DFT results

B1 carborundum by GGA-PBE (remark: doubtful: it includes the strain energy of another functional's geometry) => energy relative to the R3m structure 726.0 meV/atom